{"formula": "In2PSb", "sg": "R3m, No. 160", "case": "+1.6% biaxial strain in the (11-20) plane, other dimensions held", "xc": "DFT (PBEsol)", "density of states within about 0.2 eV of the Fermi level [states/eV per atom]": 0.059, "energy relative to the unstrained cell [meV/atom]": 5.572, "mean in-plane stress, positive in tension [GPa]": 1.814}
{"formula": "MoRu3", "sg": "P6_3/mmc, No. 194", "case": "+3% biaxial strain in the (0001) plane", "xc": "DFT (PBE)", "density of states within about 0.2 eV of the Fermi level [states/eV per atom]": 1.030, "energy relative to the unstrained cell [meV/atom]": 41.71, "mean in-plane stress, positive in tension [GPa]": 14.15}